According to r2SCAN, SSe5Sn2Zn4 (Cm) has a hole effective mass (harmonic mean over directions) of 0.845 m_0.
According to HSE06+D3(BJ), C12H16NiO2S8 (P-1) has an enthalpy of formation of -0.14 eV per atom.
At the MACE-MPA-0 (machine-learned potential) level, MnRu4Si3 (I4/mmm) shows a bulk modulus B_0 of 264 GPa.
According to rev-vdW-DF2, CrNbSe5 (P21/m) has a unit cell dimension a of 9.150 Å, a lattice constant b of 3.512 Å, a c-axis lattice parameter of 10.32 Å, a ρ_calc of 5.997 g cm⁻³, a nearest-neighbor distance averaged over all atoms of 2.492 Å and an angle β between the conventional lattice vectors a and c of 115.7 deg.
At the PET-MAD-S 1.6 (machine-learned potential) level, AuBr6CuK2 (I4/mmm) shows a softest optical mode frequency at q = 0 (negative if unstable) of -38.30 cm⁻¹.
According to HSE06, GePtSiTi2 (Cmmm) has a calculated band gap E_g of 0.00 eV.
At the SevenNet-0 (machine-learned potential) level, Cl6CsV (F-43m) shows an enthalpy of formation of -1.39 eV per atom.
At the PET-MAD-S 1.6 (machine-learned potential) level, AlGa4InSb6 (Pmm2) shows a softest optical mode frequency at q = 0 (negative if unstable) of 36.08 cm⁻¹.
According to HSE03, AuIn5Pd3Sn3 (Cm) (on the lattice of Cu3AuIn5Sn3) has a calculated band gap E_g of 0.00 eV.
According to AM05, Sc4Pd3 (R-3m) has a DOS near E_F (about ±0.2 eV) of 0.859 states/eV per atom.
At the Stillinger-Weber (force field) level, CdHg4S5 (I-4) shows an arithmetic mean of the Voigt and Reuss shear moduli of 27.21 GPa, a Young's modulus E in the Hill approximation of 71.89 GPa, a C11 of 98.81 GPa, a C12 of 48.93 GPa, a C13 of 53.10 GPa and a C33 of 94.74 GPa.
According to PET-OMat-S (machine-learned potential), hafnium silicon selenide (P4/nmm) (remark: without LO-TO splitting) has a highest phonon wavenumber at q = 0 (without LO–TO splitting) of 327 cm⁻¹.